Simulation summary

Task: estimate the an optimally tuned hybrid (PBE-based, with a spin-orbit correction) result for monoclinic OsSi₂P₄ [Cc, No. 9].
Answer: calculated lowest direct band gap minus fundamental band gap from the optimally tuned hybrid 0.00 eV

Q: What does an optimally tuned hybrid (PBE-based, with a spin-orbit correction) give for CdIn2SiP4 [I-4]?
A: The calculated lowest direct band gap minus fundamental band gap from the optimally tuned hybrid is 0.00 eV.

Task: estimate the an optimally tuned hybrid (PBE-based, with a spin-orbit correction) result for hexagonal La₂AgPO₂ [P6₃/mmc, No. 194].
Answer: calculated lowest direct band gap minus fundamental band gap from the optimally tuned hybrid 0.01 eV

Q: What does an optimally tuned hybrid (PBE-based, with a spin-orbit correction) give for triclinic (C₃AsN₃BrF₇)(C₃AsN₃F₈)₃ [P1, No. 1]?
A: The calculated lowest direct band gap minus fundamental band gap from the optimally tuned hybrid is 0.00 eV.